1. reaction of [Pt(NH3)(H2O)3]²⁺ with NH3 in water to give [Pt(NH3)2(H2O)2]²⁺ and H2O: PBE0-D3(BJ)/SMD//B3LYP-D4 with no outer waters (remark: the same calculation in ωB97M-V/SMD missed its lab check; the method's mean absolute error on like measurements is 8.8 log units) log10 of the binding constant at 25 °C 16.8